DFT results

When SiC0.145N0.06 glass (mass density 2.417 g cm⁻³) is calculated with r²SCAN with HSE06's shift (remark: a learned potential made the glass; this method failed a lab check: refractive index), the index of refraction (n) for 633 nm light is 3.896. When silicon lanthanum germanium oxide glass (Si0.5La0.4Ge0.1O1.8) is calculated with r²SCAN with HSE06's shift (remark: a learned potential made the glass), the index of refraction (n) for 633 nm light is 1.757. We ran r²SCAN with HSE06's shift on amorphous Si66La34 oxide (remark: a learned potential made the glass) and found that its index of refraction (n) for 633 nm light is 1.701. When BN glass (mass density 2.735 g cm⁻³) is calculated with r²SCAN with HSE06's shift (remark: a learned potential made the glass; this method failed a lab check: refractive index), the index of refraction (n) for 633 nm light is 2.148. We ran r²SCAN with HSE06's shift on Si0.66N0.34:H glass (50 at.% H, mass density 2.175 g cm⁻³) (remark: a learned potential made the glass; this method failed a lab check: refractive index) and found that its index of refraction (n) for 633 nm light is 2.267. We ran r²SCAN with HSE06's shift on amorphous H32N31B22Si15 at 2.492 g/cm³ (remark: a learned potential made the glass; this method failed a lab check: refractive index) and found that its index of refraction (n) for 633 nm light is 2.177. We ran r²SCAN with HSE06's shift on SiB0.8C1.4N0.8 glass (mass density 2.934 g cm⁻³) (remark: a learned potential made the glass; this method failed a lab check: refractive index) and found that its index of refraction (n) for 633 nm light is 2.637. When melt-quenched amorphous GaAlZnInOx (Ga:Al:Zn:In = 52:26:16:6) is calculated with r²SCAN with HSE06's shift (remark: a learned potential made the glass), the index of refraction (n) for 633 nm light is 1.841. We ran r²SCAN with HSE06's shift on amorphous Si54C46 at 2.253 g/cm³ (remark: a learned potential made the glass; this method failed a lab check: refractive index) and found that its index of refraction (n) for 633 nm light is 2.916. When amorphous H50B18N18Si14 at 1.969 g/cm³ is calculated with r²SCAN with HSE06's shift (remark: a learned potential made the glass; this method failed a lab check: refractive index), the index of refraction (n) for 633 nm light is 2.082. We ran r²SCAN with HSE06's shift on zinc gallium tungsten oxide glass (Zn0.75Ga0.2W0.05O1.2) (remark: a learned potential made the glass) and found that its index of refraction (n) for 633 nm light is 2.004. When SiB8.8N10.2 glass (mass density 2.297 g cm⁻³) is calculated with r²SCAN with HSE06's shift (remark: a learned potential made the glass; this method failed a lab check: refractive index), the index of refraction (n) for 633 nm light is 2.056.